DFT results

We ran optB88-vdW//rev-vdW-DF2 on the reaction Ru(CH2CHCHCH2)(PhEt)* → Ru(PhEt)* + CH2CHCHCH2* on Ru(10-11) (PhEt: ethylbenzene) (remark: the same calculation in rev-vdW-DF2 missed its lab check; the barrier may be far too high, as the path may not begin at the reactant's lowest pose; the saddle is mainly another motion than the bond's breaking) and found that its activation barrier from the adsorbed reactant is 0.53 eV and its energy of the transition state relative to the gas-phase reactant is -4.31 eV.